Simulation summary

1. cubic LiIrIn2 (Fm-3m, No. 225): DFT (r2SCAN) net magnetic moment μ 0.00 Bohr magnetons per atom
2. orthorhombic PbPd4Te3 (Imm2, No. 44): DFT (r2SCAN) net magnetic moment μ 0.00 Bohr magnetons per atom